[HSE06 hybrid DFT] SrTaAsO6 (#149): calculated band gap = 4.38 eV
[vdW-DF2] Sn5Si10C (#156): calculated band gap = 0.00 eV
[HSE06 hybrid DFT] zirconium molybdenum carbide (Zr3MoC4) (#139): calculated band gap = 0.00 eV
[HSE06 hybrid DFT] strontium bismuth oxide (SrBi2O6) (#162), under uniaxial strain of +3% in the [11-20] direction: calculated band gap = 2.54 eV; vs lab value: unstrained SrBi2O6 (P-31m): optical gap = 1.93 eV (diffuse reflectance)
[HSE06 hybrid DFT] LaIr3Ni2 intermetallic (#191): calculated band gap = 0.00 eV
[HSE06 hybrid DFT] platinum tin molybdenum sulfide (PtSnMoS6) (#156), same cell size and shape as PtSnMoSe6: calculated band gap = 0.00 eV
[GGA-PBEsol] TiRuPt2Si5 (P3m1), +0.75% uniaxial strain along [0001]: calculated band gap = 0.00 eV
[r2SCAN meta-GGA] Nb15Ga intermetallic (#221): calculated band gap = 0.00 eV